tetragonal In₃S₄ (I4₁/amd, #141), substitutional tin on the indium site (6-fold site), 1 in every 12 substituted / rev-vdW-DF2 / near-Fermi-level density of states (DOS, window half-width ≈ 0.4 eV) 0.263 states/eV per atom
cubic MgAgP(1 1 0) surface (F4̄3m, #216), slab thickness = 10.7 Å / HSE12s / ionization energy 4.48 eV
SrCuNiP2 (I-4m2), (100) surface, 8.0 Å film / GGA-PBEsol / work function Φ 3.55 eV
tetragonal Al₂CS (P4̄m2, #115), substitutional germanium on the carbon site, 1 in every 8 substituted / DFT-LDA (remark: doubtful: it includes the strain energy of another functional's geometry) / energy of substitution 1.05 eV